{"formula": "YZr2Ga9", "sg": "P4/mmm", "case": "neutral C interstitial, 24-atom cell, from the pure elements", "xc": "r²SCAN+SOC", "remark": "doubtful: it includes the strain energy of another functional's geometry", "formation energy [eV]": 1.9}
{"formula": "S7 Se1 Sn2 Zr2", "sg": "No. 6", "case": "neutral interstitial zirconium, pure-element reservoirs, 24-atom supercell", "xc": "optB88-vdW", "remark": "doubtful: it includes the strain energy of another functional's geometry", "formation energy [eV]": -3.6}
{"formula": "PtAgCu2", "sg": "P4/mmm", "case": "(110) surface, 5.9 Å film", "xc": "DFT (r2SCAN)", "remark": "doubtful", "density of states within about 0.2 eV of the Fermi level [states/eV per atom]": 0.366}
{"formula": "ScZrSi", "sg": "P-62m", "case": "neutral Sc-on-Si antisite (next to 6 Sc and 3 Zr), 27-atom cell, from the pure elements", "xc": "hybrid DFT (HSE06)", "remark": "doubtful: it includes the strain energy of another functional's geometry", "formation energy [eV]": 4.0}
{"formula": "Al1 Pt1 Y2", "sg": "No. 123", "case": "neutral platinum-on-aluminum antisite, 32-atom simulation cell", "xc": "hybrid DFT (HSE06)", "density of states within about 0.4 eV of the Fermi level [states/eV per atom]": 0.385}
{"formula": "RbMgSb", "sg": "P4/nmm", "case": "(100) surface, 17.0 Å film", "xc": "hybrid DFT (HSE06)", "surface energy [J/m²]": 0.4}
{"formula": "Co4 Ga3 Zn1(10-10) surface", "sg": "No. 166", "case": "t_film = 4.6 Å", "xc": "DFT (PBEsol)", "density of states within about 0.2 eV of the Fermi level [states/eV per atom]": 0.836, "spin polarisation near the Fermi level [%]": -40.75, "largest spin moment on one atom [μB]": 1.452}
{"formula": "F6 Li1 Ru1", "sg": "No. 149", "case": "neutral fluorine vacancy, pure-element reservoirs, 24-atom supercell", "xc": "DFT (r2SCAN)", "formation energy [eV]": 3.7}
{"formula": "Ag1 Co1 Cu4(110) surface", "sg": "No. 99", "case": "t_film = 5.5 Å", "xc": "WC", "remark": "doubtful", "spin polarisation near the Fermi level [%]": -47.46}
{"formula": "Co4 Rh3(11-20) surface", "sg": "No. 166", "case": "t_film = 6.5 Å", "xc": "r²SCAN+rVV10", "density of states within about 0.2 eV of the Fermi level [states/eV per atom]": 0.870, "largest spin moment on one atom [μB]": 2.217}
{"formula": "C3 Nb1 Ta2 Ti1", "sg": "No. 160", "case": "neutral titanium-on-tantalum antisite (site 1 of 2), 28-atom simulation cell", "xc": "DFT (PBEsol)", "density of states within about 0.4 eV of the Fermi level [states/eV per atom]": 0.515}
{"formula": "Cd2 K2 S1 Te2", "sg": "No. 12", "xc": "DFT (r2SCAN)", "elastic Debye temperature [K]": 145.8}
{"formula": "MgNiSn2", "sg": "Cmmm", "xc": "DFT (r2SCAN)", "lattice constant a [Å]": 4.596, "lattice constant b [Å]": 11.92, "lattice constant c [Å]": 3.091}
{"formula": "A15 Cr3Rh", "sg": "Pm-3n", "case": "V substituting for Cr, 1 in 24", "xc": "DFT (PBEsol)", "substitution energy [eV]": -0.6}
{"formula": "Hf1 Pt1 S2 Se2", "sg": "No. 164", "case": "neutral platinum-on-selenium antisite, 24-atom simulation cell", "xc": "HSEsol", "calculated widest gap near the Fermi level [eV]": 0.796, "calculated gap between filled and empty levels [eV]": 0.796}
{"formula": "Pb4 S1 Se4 Sn1(11-20) surface", "sg": "No. 160", "case": "t_film = 8.5 Å", "xc": "DFT (PBEsol)", "electron affinity [eV]": 3.6}
{"formula": "VRh2Ga", "sg": "P4/mmm", "case": "(110) surface, 7.9 Å film", "xc": "hybrid DFT (HSE06)", "calculated band gap [eV]": 0.0}
{"formula": "Zn5SSe2Te2", "sg": "Cm", "case": "As substituting for Se (site 1 of 2), 1 in 6", "xc": "DFT (LDA)", "remark": "doubtful: it includes the strain energy of another functional's geometry", "substitution energy [eV]": 1.7}
{"formula": "Cu2HfSSe2", "sg": "C2/m", "xc": "hybrid DFT (HSE06)", "shortest distance between two atoms [Å]": 2.363}
{"formula": "BaGa3Al4", "sg": "P4/mmm", "xc": "hybrid DFT (HSE06)", "remark": "doubtful", "density of states within about 0.4 eV of the Fermi level [states/eV per atom]": 0.214}
{"formula": "Al3 Ga2 Mg2", "sg": "No. 12", "xc": "DFT (r2SCAN)", "lattice constant a [Å]": 9.511, "lattice constant b [Å]": 4.019, "lattice constant c [Å]": 6.678, "density [g/cm³]": 3.512, "mean distance to the nearest neighbour [Å]": 2.625, "β of the conventional cell [°]": 94.74}
{"formula": "As2 Bi1 Y3(10-10) surface", "sg": "No. 164", "case": "t_film = 10.7 Å", "xc": "WC", "calculated band gap [eV]": 0.0}
{"formula": "Sr2CoTcO6", "sg": "I4/m", "case": "(100) surface, 5.5 Å film", "xc": "N12", "remark": "not the ground state", "electron affinity [eV]": 3.6}
{"formula": "Sc3VRu4", "sg": "P4/mmm", "xc": "DFT (PBEsol)", "bulk modulus [GPa]": 180}